Cu1 Sn1 Zr1 (P-6m2) was studied in rSCAN, where its ΔEf equals -0.38 eV per atom.

Au4 Hf1 (I4/m) (+0.5% axial strain in the [001] direction) was studied in GGA-PBEsol (remark: without LO-TO splitting), where its ω_max(Γ) equals 142 cm-1.

L12 FePt3 (+1.6% isotropic strain within the (001) plane) was studied in GGA-PBEsol (remark: not the ground state; without LO-TO splitting), where its ω_max(Γ) equals 192 cm-1.

Hf1 P6 Y3 Zr2 (C2/m) was studied in r2SCAN meta-GGA, where its mean atomic volume equals 20.3 Å3/atom.

As4 Ca3 Cd2 Cu2 (P-3m1) (-2.25% (11-20) biaxial strain, out-of-plane dimension fixed) was studied in HSE06 hybrid DFT, where its calculated minimum direct band gap equals 1.063 eV, its E(ε) − E(0) equals 10.16 meV atom⁻¹ and its average in-plane stress (tensile positive) equals -3.481 GPa.

Within HSE06 hybrid DFT, K3 S1 Se3 Ta1 (Cm) is found to have a calculated minimum direct band gap of 3.624 eV.

Mn2InGa (P4/mmm) (on the lattice of Ti2InGa) was studied in r2SCAN-L, where its calculated energy band gap equals 0.00 eV.

Within BEEF-vdW, Li1 S8 (C2/m) is found to have a mean atomic volume of 22.6 Å3/atom.